Simulation summary

* MgScNO (P4/mmm): SCAN0 calculated widest gap near the Fermi level 2.949 eV, calculated gap between filled and empty levels 2.949 eV
* lead oxide Pb₃O₄ (Pbam), Na-on-Pb substitution (Na_{Pb}) (site 1 of 2), 1 in every 12 substituted: r2SCAN+rVV10 calculated widest gap near the Fermi level 0.735 eV, calculated gap between filled and empty levels 0.000 eV [experiment: undoped Pb3O4 (red lead, P42/mbc): band gap 2.25 eV]
* hafnium zirconium sulfide Hf₄ZrS₁₀ (C2/m): ωB97X calculated widest gap near the Fermi level 6.364 eV, calculated gap between filled and empty levels 6.364 eV
* cesium rubidium lithium selenide CsRbLi₂Se₂ (P4mm), neutral vacant Se site (Va_{Se}) (site 1 of 2), 48-atom host supercell: DD-RSH-CAM+SOC calculated widest gap near the Fermi level 2.233 eV, calculated gap between filled and empty levels 1.962 eV
* W₂Mo₃S₂Se₈, vanadium-on-Mo substitution (site 3 of 3) in a sheet, 1 in every 6 substituted: r2SCAN meta-GGA calculated widest gap near the Fermi level 1.067 eV, calculated gap between filled and empty levels 0.000 eV
* Ga₃AlP₂As₂ (Pm), neutral vacant Ga site (Va_{Ga}) (site 1 of 3), 32-atom host supercell: HSE06 hybrid DFT calculated widest gap near the Fermi level 1.304 eV, calculated gap between filled and empty levels 0.000 eV, largest spin moment on one atom 0.234 μB
* cinnabar-type HgSe: HSE06+D3(BJ) calculated widest gap near the Fermi level 1.207 eV, calculated gap between filled and empty levels 1.207 eV [experiment: HgSe (F-43m): band gap 0.0 eV (zero-gap material)]
* Hf₄ZrS₉Se (P3m1), neutral vacant Hf site (Va_{Hf}) (site 2 of 4), 60-atom host supercell: DD-RSH-CAM (remark: doubtful: the cell, or its vacuum, may be too small for this result) calculated widest gap near the Fermi level 1.679 eV, calculated gap between filled and empty levels 1.679 eV
* SrGa2Se2Te2 (Cccm): DFT (PBEsol) calculated widest gap near the Fermi level 0.942 eV, calculated gap between filled and empty levels 0.942 eV
* cadmium mercury zinc sulfide Cd₃Hg₂Zn₃S₈ (P3m1), neutral Cd self-interstitial (Cdᵢ), 48-atom host supercell: HSE06 hybrid DFT calculated widest gap near the Fermi level 1.660 eV, calculated gap between filled and empty levels 1.660 eV
* rock salt CaO (Fm-3m): HSE06 hybrid DFT calculated widest gap near the Fermi level 5.312 eV, calculated gap between filled and empty levels 5.312 eV [experiment: band gap 7.03 eV]
* Zr3TiO8 (I-42m): PBE0 calculated widest gap near the Fermi level 5.832 eV, calculated gap between filled and empty levels 5.832 eV
* Ti₃Si₅C₈ (R3m): HSE06 hybrid DFT calculated widest gap near the Fermi level 1.569 eV, calculated gap between filled and empty levels 1.569 eV
* K₂NaCoN₆O₁₂ (Fm-3): DD-r2SCANH calculated widest gap near the Fermi level 6.456 eV, calculated gap between filled and empty levels 6.456 eV
* Mg₂Zn₂S₃Se (R3m): HISS calculated widest gap near the Fermi level 3.559 eV, calculated gap between filled and empty levels 3.559 eV
* 24R-SiC (R3m): HSE12 calculated widest gap near the Fermi level 2.943 eV, calculated gap between filled and empty levels 2.943 eV [experiment: band gap 2.73 eV (24R, 8 K, exciton energy gap)]
* β′-MoO3 (P21/c), Ge substituting for Mo (site 2 of 2), 1 in 8: HSE06 hybrid DFT calculated widest gap near the Fermi level 2.429 eV, calculated gap between filled and empty levels 2.429 eV, net spin moment of the cell 2 μB, largest spin moment on one atom 0.739 μB [experiment: undoped MoO3 (Pnma): optical gap 3.05 eV (direct edge, optical spectra)]
* magnesium tungsten oxide Mg₃WO₆ (R-3), Ta-on-W substitution (Ta_{W}) (site 1 of 2), 1 in every 4 substituted: r2SCAN+D3(BJ)-ATM calculated widest gap near the Fermi level 3.840 eV, calculated gap between filled and empty levels 0.000 eV
* Cd₄SSe₃ (Amm2), neutral S self-interstitial (Sᵢ), 32-atom host supercell: r2SCANh calculated widest gap near the Fermi level 1.624 eV, calculated gap between filled and empty levels 1.624 eV
* CaIn2PbCl6 (R3): PBE0-1/3 calculated widest gap near the Fermi level 5.450 eV, calculated gap between filled and empty levels 5.450 eV
* M'-LuTaO4 (P2/c), Nb substituting for Lu, 1 in 4: N12 calculated widest gap near the Fermi level 3.444 eV, calculated gap between filled and empty levels 0.117 eV
* SiSSe (Cmmm), Sb-on-Si substitution (Sb_{Si}), 1 in every 8 substituted: r2SCAN+D3(BJ)-ATM calculated widest gap near the Fermi level 0.742 eV, calculated gap between filled and empty levels 0.183 eV
* ZnN6 (P1): HSE06 hybrid DFT calculated widest gap near the Fermi level 5.009 eV, calculated gap between filled and empty levels 5.009 eV
* Cd₇S₅Se₂ (I-4m2), neutral vacant S site (Va_{S}) (site 2 of 3), 28-atom host supercell: r2SCAN0+SOC calculated widest gap near the Fermi level 2.304 eV, calculated gap between filled and empty levels 2.304 eV